When the (100) facet of Ga<sub>3</sub>Al<sub>2</sub>As<sub>2</sub>Sb<sub>3</sub> (I-4m2) (4.2 Å thin film) is calculated with r2SCAN meta-GGA (remark: doubtful: the cells may differ in a second way, such as a distortion that only some of them made, so their differences needn't come from the stated change), the surface energy is 0.5 J/m2.

We ran r2SCAN meta-GGA on the (001) facet of V<sub>3</sub>WCr (C2/m) (5.8 Å thin film) and found that its surface energy is 3.2 J/m2.

When the (010) facet of Cr<sub>4</sub>N (Fdd2) (4.6 Å thin film) is calculated with PET-OMat-S (machine-learned potential), the surface energy is 2.4 J/m2.

When the (001) facet of MgGa<sub>12</sub> (Im-3) (11.6 Å thin film) is calculated with PET-OMat-S (machine-learned potential), the surface energy is 0.4 J/m2.

We ran PET-MAD-S 1.6+D3(BJ) (machine-learned potential) on the (111) facet of radium fluoride (RaF<sub>2</sub>) (Fm-3m) (11.0 Å thin film) and found that its surface energy is 0.4 J/m2.

We ran PET-OMAD-S (machine-learned potential) on the (0001) facet of hexagonal ZrPt<sub>3</sub> (16.2 Å thin film) and found that its surface energy is 1.9 J/m2.

We ran HSE06 hybrid DFT on the (110) facet of MgSc<sub>2</sub>In (Pmmm) (5.2 Å thin film) (remark: doubtful: it includes the strain energy of another functional's geometry) and found that its surface energy is 1.1 J/m2.

When the (110) surface of ScSeS (C2/m) (14.5 Å film) is calculated with HSEsol (remark: doubtful: it includes the strain energy of another functional's geometry), the surface energy is 0.8 J/m2.

We ran DFT (PBEsol) on the (010) facet of AlCu (P2<sub>1</sub>/m) (8.0 Å thin film) and found that its surface energy is 1.5 J/m2.

We ran r2SCAN meta-GGA on the (010) facet of Sc<sub>6</sub>PAs<sub>5</sub> (C2/m) (17.1 Å thin film) and found that its surface energy is 1.5 J/m2.

We ran PET-MAD-S 1.6 (machine-learned potential) on the (0001) facet of Mg<sub>3</sub>Au<sub>2</sub>Ag<sub>2</sub> (R-3m) (20.1 Å thin film) and found that its surface energy is 1.0 J/m2.

We ran HISS on the (001) surface of Mg5Pt2 (C2/c) (11.2 Å film) (remark: doubtful: it includes the strain energy of another functional's geometry) and found that its surface energy is 1.3 J/m2.

We ran optPBE-vdW on the (11-20) facet of SrAu<sub>2</sub>AgZn<sub>2</sub> (P-3m1) (8.9 Å thin film) (remark: doubtful: it includes the strain energy of another functional's geometry) and found that its surface energy is 0.8 J/m2.

We ran DFT (PBEsol) on the (010) facet of MgHgS<sub>2</sub> (Pna2<sub>1</sub>) (4.1 Å thin film) and found that its surface energy is 0.3 J/m2.

When the (010) facet of HfTiNi<sub>2</sub> (P2<sub>1</sub>/m) (9.9 Å thin film) is calculated with MS1 (remark: doubtful: it includes the strain energy of another functional's geometry), the surface energy is 2.3 J/m2.

When the (100) surface of CrSi (P4/nmm) (10.5 Å film) is calculated with DFT (PBEsol), the surface energy is 2.9 J/m2.

When the (100) surface of FeSeO4 (Pmn21) (11.9 Å film) is calculated with DFT (PBEsol) (remark: not the ground state), the surface energy is 0.4 J/m2.

When the (001) facet of Ta<sub>3</sub>Au<sub>2</sub> (I4/mmm) (15.2 Å thin film) is calculated with r2SCAN+SOC, the surface energy is 1.9 J/m2.

We ran HSE06 hybrid DFT on the (100) facet of Ga<sub>5</sub>P<sub>4</sub>As (I-4m2) (5.8 Å thin film) and found that its surface energy is 0.9 J/m2.

We ran HSE06 hybrid DFT on the (100) facet of IrPt<sub>4</sub>Pd<sub>3</sub> (I4/mmm) (9.7 Å thin film) (remark: doubtful: it includes the strain energy of another functional's geometry) and found that its surface energy is 2.0 J/m2.

We ran MACE-MPA-0 (machine-learned potential) on the (001) facet of PtPd<sub>8</sub>Sn<sub>2</sub> (Immm) (11.8 Å thin film) and found that its surface energy is 1.3 J/m2.

We ran r2SCAN+SOC on the (11-20) facet of MgPbF<sub>6</sub> (R-3) (8.0 Å thin film) (remark: doubtful: it includes the strain energy of another functional's geometry) and found that its surface energy is 0.7 J/m2.

When the (100) surface of YPt2GaSi (P4/nmm) (8.3 Å film) is calculated with DFT (PBEsol), the surface energy is 1.4 J/m2.

We ran r2SCAN meta-GGA on the (010) facet of Ag<sub>3</sub>SF<sub>2</sub> (Immm) (9.8 Å thin film) and found that its surface energy is 0.4 J/m2.

We ran rev-vdW-DF2 on the (11-20) surface of Ta7Mo (R-3m) (11.5 Å film) (remark: doubtful: it includes the strain energy of another functional's geometry) and found that its surface energy is 2.8 J/m2.

When the (110) facet of HfZrMoZn (P4mm) (11.9 Å thin film) is calculated with DFT (PBEsol), the surface energy is 2.1 J/m2.

We ran EAM (force field) on the (100) surface of ZrTi4 (I4/m) (13.1 Å film) and found that its surface energy is 1.6 J/m2.

We ran r2SCAN meta-GGA on the (110) surface of BaSrPt (F-43m) (5.3 Å film) and found that its surface energy is 0.5 J/m2.

We ran r2SCAN meta-GGA on the (100) facet of WRu<sub>3</sub> (I4/mmm) (5.7 Å thin film) and found that its surface energy is 3.4 J/m2.

We ran DFT (PBEsol) on the (10-10) surface of In5Bi (R32) (6.6 Å film) (remark: doubtful: the cells may differ in a second way, such as a distortion that only some of them made, so their differences needn't come from the stated change) and found that its surface energy is 0.4 J/m2.

We ran PET-MAD-S 1.6 (machine-learned potential) on the (11-20) facet of RbPdF<sub>6</sub> (R-3m) (3.9 Å thin film) and found that its surface energy is 0.2 J/m2.

We ran PET-OMat-S (machine-learned potential) on the (11-20) facet of RbScS<sub>2</sub> (R-3m) (11.4 Å thin film) and found that its surface energy is 0.4 J/m2.